1. B1 In1 P2 (space group P3m1, no. 156), under biaxial strain of -1.5% in the (0001) plane: r2SCAN (0001) out-of-plane strain 0.470 %
2. Cd5 Mg2 Te7 (space group R3m, no. 160), under biaxial strain of +0.75% in the (0001) plane: HSE06 (0001) out-of-plane strain -0.583 %